We ran r2SCAN meta-GGA on Au₂AlO₂ (space group R3̄m) and found that its density is 12.00 g/cm³, its energy above competing phases is 25 meV/atom, its cohesive energy is 4.88 eV/atom and its states at Fermi level is 0.40 per eV per atom.
We ran r2SCAN meta-GGA on Mg4Zr5 (space group P63/mmc) and found that its density is 4.51 g/cm³, its cohesive energy is 3.89 eV/atom and its states at Fermi level is 0.667 per eV per atom.
When Rh₇CuGe₈ (space group Pm) is calculated with r2SCAN meta-GGA, the density is 9.37 g/cm³, the energy above competing phases is -5 meV/atom, the cohesive energy is 5.06 eV/atom and the states at Fermi level is 0.30 per eV per atom.
When Ru3Pt2 (space group P4/nmm) is calculated with r2SCAN meta-GGA, the density is 16.19 g/cm³, the energy above competing phases is 5 meV/atom, the cohesive energy is 6.07 eV/atom and the states at Fermi level is 0.78 per eV per atom.
We ran r2SCAN meta-GGA on ordered Sr₀.₅Ca₀.₅O (space group I4₁/amd) and found that its density is 4.27 g/cm³, its energy above competing phases is 35 meV/atom and its cohesive energy is 5.45 eV/atom.
We ran r2SCAN meta-GGA on Al₂N (space group P3m1) and found that its density is 2.95 g/cm³, its energy above competing phases is 101 meV/atom, its cohesive energy is 4.98 eV/atom and its states at Fermi level is 0.10 per eV per atom.
When PtCu₂ (space group Pmmm) is calculated with r2SCAN meta-GGA, the density is 13.89 g/cm³, the cohesive energy is 4.64 eV/atom and the states at Fermi level is 0.425 per eV per atom.
When Mo₁₃N₂₄ (space group C2/m) is calculated with r2SCAN+rVV10, the density is 7.30 g/cm³, the energy above competing phases is 7 meV/atom, the cohesive energy is 5.72 eV/atom and the states at Fermi level is 0.02 per eV per atom.
When Cu₃Ga₂IrO₆ (space group C2/m) is calculated with r2SCAN meta-GGA, the density is 7.55 g/cm³, the energy above competing phases is 54 meV/atom and the cohesive energy is 4.66 eV/atom.
We ran r2SCAN meta-GGA on CaTi₂O₅ (space group Cmcm) and found that its density is 3.56 g/cm³ and its cohesive energy is 6.53 eV/atom.
When Rb2Au (space group P-3m1) is calculated with r2SCAN+rVV10, the density is 3.64 g/cm³, the energy above competing phases is 79 meV/atom, the cohesive energy is 1.93 eV/atom and the states at Fermi level is 0.63 per eV per atom.
We ran r2SCAN meta-GGA on zinc aluminate spinel and found that its density is 4.62 g/cm³, its energy above competing phases is -66 meV/atom and its cohesive energy is 5.75 eV/atom. In experiments on it, the density is 4.58 g/cm³ (spinel, specific gravity).
When Ta₂OsB₂ (space group Pmmn) is calculated with GGA-PBEsol, the density is 16.23 g/cm³, the energy above competing phases is 114 meV/atom and the states at Fermi level is 0.34 per eV per atom.
We ran rev-vdW-DF2 on Cu₃Ga₇Al₄(NH₃)₄Se₁₈ (space group C2) and found that its density is 4.31 g/cm³ and its energy above competing phases is 6 meV/atom.
When LuTe₃ (lutetium tritelluride) (space group P2₁/m) is calculated with r2SCAN+D4, the density is 6.90 g/cm³, the energy above competing phases is 122 meV/atom and the states at Fermi level is 0.31 per eV per atom.
When Ca2HfO4 (space group P-62m) is calculated with r2SCAN meta-GGA, the density is 5.99 g/cm³, the energy above competing phases is 47 meV/atom and the cohesive energy is 6.62 eV/atom.